Simulation summary

We ran PET-MAD-S 1.6 (machine-learned potential) on Mo2 W5 in R-3m (with the lattice vectors of Ta2W5) and found that its Hill-averaged shear modulus GH is 102.9 GPa, its E_VRH is 264.5 GPa, its stiffness matrix element C11 is 341.9 GPa, its stiffness matrix element C12 is 136.6 GPa, its stiffness matrix element C13 is 140.6 GPa and its stiffness matrix element C33 is 329.9 GPa.
We ran SevenNet-l3i5 (machine-learned potential) on Ga1 Lu1 O3 in P6_3/mmc and found that its V/N is 12.1 Å3/atom.
We ran SevenNet-l3i5 (machine-learned potential) on Cr1 Mo1 N4 Ta2 in P-6m2 (remark: without LO-TO splitting) and found that its highest optical phonon frequency at Γ is 641 cm^-1.
We ran RPA@PBEsol on Fe1 Mn1 Pd2 in I4/mmm (remark: not the ground state; doubtful: it includes the strain energy of another functional's geometry) and found that its heat of formation is -0.27 eV/atom.
We ran MACE-MPA-0 (machine-learned potential) on Ga1 O3 Y1 in Pm-3m and found that its polycrystalline longitudinal sound velocity is 7.192 km s⁻¹, its aggregate shear-wave velocity VS is 3.925 km s⁻¹ and its ΘD (elastic) is 580.1 K.
When Ag1 H6 Sb1 in I4/mmm is calculated with DFT-HSE06, the calculated band gap is 0.00 eV.
When Pt7Al in Fm-3m (at 4 GPa) is calculated with DFT-r2SCAN, the lattice parameter along the a axis is 7.800 Å, the theoretical density is 19.49 g cm⁻³, the mean nearest-neighbour (NN) spacing is 2.758 Å, the minimum first-shell distance around Pt is 2.758 Å, the longest Pt bond length in the first coordination shell is 2.758 Å and the change in cell volume is -1.484 %.
We ran DFT (LDA) on Pb2 S1 Se1 in P4/mmm and found that its heat of formation is -0.55 eV/atom.
When Cd6 S2 Sn1 Te8 Zn3 in P1 is calculated with DFT-PBEsol, the calculated direct gap Eg,dir is 0.827 eV.
We ran DFT-r2SCAN on C1 N1 Nb2 in P-3m1 (ε_biax = +1.5% in the (10-10) plane) and found that its lattice constant c is 16.68 Å, its theoretical density is 7.881 g cm⁻³, its mean nearest-neighbour (NN) spacing is 2.203 Å, its minimum first-shell distance around C is 2.170 Å, its longest C bond length in the first coordination shell is 2.267 Å and its relative change in the (10-10) interplanar spacing is -0.908 %.
We ran DFT-PBEsol on Al2 As1 P1 in R3m (ε_biax = -2.4% in the (10-10) plane) and found that its V/N is 21.0 Å3/atom.
When Mg2 Pb1 Sn2 Te5 in I4mm (uniaxially strained by +3% along [110]) is calculated with DFT-r2SCAN, the strain-induced change in total energy is 7.937 meV atom⁻¹ and the uniaxial stress (tension positive) is 2.604 GPa.